PBEsol predicts that PdNiSr4Ra2O10 [C2/m] has an energy of formation of -2.14 eV per atom.

HSE06 gives Hf6C3O2 [C2/m] an energy of formation of -1.57 eV per atom.

HSE06 predicts that Ge5Si [P-62m] has an energy of formation of 0.02 eV per atom.

r2SCAN predicts that Au2NbTa [Cmm2] has an energy of formation of -0.13 eV per atom.

GAM gives CdSnSb2 [I-42d] an energy of formation of -0.04 eV per atom.

SevenNet-0 (machine-learned potential) predicts that TiZrHfCo6Si6 [Fmm2] has an energy of formation of -0.76 eV per atom.

When Cu3Si (phase not stated) is measured, the formation enthalpy is -13.6 kJ/mol. LDA gives tricopper silicide [Pm-3m] (remark: doubtful: it includes the strain energy of another functional's geometry) an energy of formation of -0.08 eV per atom.

BEEF-vdW gives Sn2InPt3La3 [Amm2] an energy of formation of -1.04 eV per atom.

PBEsol+D3 gives Hg5CdMg2S8 [I-42m] (remark: doubtful: it includes the strain energy of another functional's geometry) an energy of formation of -0.67 eV per atom.

SG4 gives TlCdInBr6 [P312] (remark: doubtful: it includes the strain energy of another functional's geometry) an energy of formation of -0.89 eV per atom.

rev-vdW-DF2 predicts that NbPo2H [R3m] has an energy of formation of -0.24 eV per atom.

r2SCAN predicts that PtCaGe [P2_1/c] has an energy of formation of -0.97 eV per atom.

PBEsol gives Al2AgCuSTe3 [P1] an energy of formation of -0.39 eV per atom.

AM05 predicts that PdNb2 [I4/mcm] (remark: doubtful: it includes the strain energy of another functional's geometry) has an energy of formation of -0.07 eV per atom.

rVV10 gives a sheet of Zr2TiS6 [C2/m] (1 layer) an energy of formation of -1.51 eV per atom.

LDA predicts that Bi2LuYO8 [C2] (remark: doubtful: it includes the strain energy of another functional's geometry) has an energy of formation of -2.37 eV per atom.